Computed values

According to DFT-PBEsol, the (1 0 0) body-centered tetragonal ZnO surface (11.0 Å thick film) has a mean nearest-neighbor separation of 1.905 angstrom, an extent of the slab's atomic coordinates along the surface normal of 8.901 angstrom and a minimum distance between any two atoms of 1.849 angstrom.

At the PBE+D3(BJ) level, a nanosheet of ZrSeTe [No. 156] (3-layer slab) (remark: doubtful) shows a work function of 4.86 eV.

At the DFT-PBE level, As substituting for S in PtS [P42/mmc] (under -1% of biaxial strain in the (001) plane, 1 in 16) shows a computed largest energy gap near the Fermi level of 0.535 eV and a computed gap between the highest occupied and lowest unoccupied levels of 0.000 eV. Measurements on undoped PtS (tetragonal, B17, P42/mmc) find an optical gap of 0.8 eV (polycrystal).

At the SevenNet-l3i5 (machine-learned potential) level, AuAgCs$_2$O$_2$ [No. 69] shows a heat of formation of -0.82 eV/atom.

According to DFT-PBE, a Ta dopant on a Ti site in rutile TiO$_2$ (1 out of 8) (remark: doubtful) has a total magnetic moment per cell of 0.004 μB and a highest spin magnetic moment among all atomic sites of 0.001 μB.

At the PET-OMAD-S (machine-learned potential) level, Mg$_6$SiGe$_2$ [No. 71] shows a cell volume per atom of 21.3 Å³/atom.

According to PET-OMat-S (machine-learned potential), Ni$_5$MnCo$_6$Fe$_4$ [No. 69] has a cell volume per atom of 11.1 Å³/atom.

At the PBE+D3(BJ) level, a neutral O monovacancy (next to 1 Cd, 1 Ga and 2 In) in GaInCdO$_4$ [No. 74] (pure-element reservoirs, 28-atom supercell) (remark: doubtful: it includes the strain energy of another functional's geometry) shows a ΔE$_f$ of 3.53 eV.

According to DFT-PBE, InAlMgO4 [Cm] has a cell volume per atom of 11.5 Å³/atom.

According to DFT (LDA), the (1 0 0) CuSr$_2$O$_2$Br$_2$ surface [No. 139] (10.0 Å thick film) (remark: doubtful) has a DOS near E$_F$ (about ±0.2 eV) of 0.272 states/eV per atom.

At the PBE+D3(BJ) level, the (11$\bar{2}$0) SiC$_3$ surface [No. 160] (8.5 Å thick film) (remark: doubtful: it includes the strain energy of another functional's geometry) shows a surface formation energy of 2.52 J/m2.

According to DFT-PBE, Hg substituting for In in H2InCrO4 [Pm] (1 in 4) has a lattice parameter along the a axis of 4.545 angstrom, a cell parameter along the b axis of 3.152 angstrom, a c lattice constant of 5.187 angstrom, a mean dopant-site bond length (CN = 6) of 2.349 angstrom and a per-atom volume change ΔV/V$_0$ of 1.391 %.

According to PBE+D3(BJ), AlKF$_4$ [No. 119] has a computed minimum vertical band gap of 6.433 eV.

At the revPBE level, a P dopant on a Te site (next to 2 Bi and 1 Sb) in a sheet of BiSbSTe$_2$ (12.5% P substitution) (remark: doubtful) shows a work function of 4.43 eV.

According to DFT-PBE, N substituting for O (4-fold site) in InAl3O6 [R3] (16.7% N) has a lattice parameter along the a axis of 5.062 angstrom, a c lattice constant of 13.55 angstrom, a mean dopant-site bond length (CN = 4) of 2.037 angstrom and a per-atom volume change ΔV/V$_0$ of 2.355 %.

At the DFT-PBEsol level, the (1 0 0) AlIn$_2$Sb$_3$ surface [No. 119] (6.8 Å thick film) (remark: doubtful) shows a work function of 4.66 eV.

According to DFT (r2SCAN), the (10$\bar{1}$1) MoCo$_6$Si$_6$ surface [No. 191] (11.0 Å thick film) has a work function of 5.03 eV.

At the DFT (LDA) level, Cu$_4$AgRh$_3$ [No. 156] (remark: doubtful: it includes the strain energy of another functional's geometry) shows a heat of formation of 0.12 eV/atom.

According to DFT-PBEsol, the (11$\bar{2}$0) L11 CuNi surface (4.9 Å thick film) (remark: doubtful) has a magnetization M of 0.19 μ_B/atom.

At the DFT-PBEsol level, ordered ZrPtGe$_{0.5}$Si$_{0.5}$ [No. 160] shows an orientationally averaged effective hole mass (harmonic average) of 0.454 mₑ.

According to HSE06+D4, LiOH [P4/nmm] has a computed minimum vertical band gap of 6.216 eV.

At the optB88-vdW level, a sheet of NiClI [R3m] (1 layer) shows a highest spin magnetic moment among all atomic sites of 1.350 μB.

At the DFT-PBEsol level, a Bi dopant on a Pt site in PtPdSTe [No. 25] (25% Bi substitution) (remark: doubtful: the average over energy may be far from the value at the Fermi level itself, and can even change the other way) shows a DOS near E$_F$ (about ±0.4 eV) of 0.260 states/eV per atom.

At the DFT-PBE level, a Sn dopant on a Ga site (next to 1 As and 3 Sb) in Ga$_3$AsSb$_2$ [No. 156] (1 out of 12) shows an energy of substitution of 0.84 eV.

At the BLYP level, CdO [Fm-3m] (remark: doubtful: it includes the strain energy of another functional's geometry) shows a heat of formation of -0.98 eV/atom. Measurements on CdO (Fm-3m) find a formation enthalpy of -258.2 kJ/mol (fcc, 298 K).

At the DFT-PBEsol level, the (11$\bar{2}$0) ordered Mg$_{0.5}$Zn$_{0.5}$O surface [No. 156] (9.8 Å thick film) shows an EA of 3.67 eV.

At the DFT (LDA) level, PtZrTa$_2$Se$_8$ [No. 5] shows a DOS near E$_F$ (about ±0.4 eV) of 0.518 states/eV per atom.

According to DFT-PBE, a neutral H interstitial in ordered In$_{0.625}$Ga$_{0.375}$N [No. 81] (pure-element reservoirs, 32-atom supercell) has a ΔE$_f$ of 0.97 eV.

According to PBE+D3(BJ), ordered ZnTe$_{0.75}$Se$_{0.25}$ [No. 215] has a polycrystalline P-wave velocity of 3.879 km s⁻¹, a v$_t$ (polycrystal) of 2.068 km s⁻¹ and an elastic-constant Debye temperature T$_D$ of 229.1 K.

At the DFT-PBEsol level, bcc Ta shows a DOS near E$_F$ (about ±0.4 eV) of 1.268 states/eV per atom.

At the DFT (r2SCAN) level, the (1 0 0) orthorhombic SnAg$_3$ surface (7.2 Å thick film) shows a surface formation energy of 0.71 J/m2.

According to PET-MAD-S 1.6 (machine-learned potential), Sn substituting for Si in NiSi2 [Fm-3m] (1 in 16) has an energy of substitution of 1.56 eV.